DFT results

According to MACE-MPA-0 (machine-learned potential), orthorhombic HfZr₂Rh₂NiAl₃ in Amm2, No. 38 has a GH of 42.96 GPa, a Hill-averaged Young's modulus of 117.5 GPa, a Poisson's ratio (Hill) of 0.367, a longitudinal sound velocity vl (polycrystalline) of 5.120 km s⁻¹, a transverse acoustic velocity vT in polycrystalline form of 2.344 km s⁻¹ and a θD from elastic constants of 307.9 K.